AlFeP2S6, ultrathin sheet by RPBE => electron affinity (EA) 4.01 eV
3R-MoSe2 (space group R3m), ultrathin sheet, 4 layers by HSE06@PBE (remark: doubtful) => electron affinity (EA) 3.84 eV
Zn2SeTe (space group P3m1), (11-20) surface, 8.4 Å film by r²SCAN+D3(BJ) => electron affinity (EA) 3.37 eV
Ga3PAsSb (space group Cm), (010) surface, 6.2 Å film by r²SCAN+D3(BJ) => electron affinity (EA) 4.71 eV
ordered Ga0.75Al0.25P0.5As0.5(010) slab (space group Cm), 9.9 Å film by PBEsol+D3 => electron affinity (EA) 4.29 eV
4H-Ge(0001) slab, 6.7 Å film, hydrogen-capped by r2SCAN => electron affinity (EA) 3.92 eV
ordered Hf0.5Ti0.5SiTe4, ultrathin sheet by PBEsol0 => electron affinity (EA) 3.62 eV
MgGeN2(11-20) slab (space group P3m1), 9.6 Å film by HSE06 => electron affinity (EA) 3.65 eV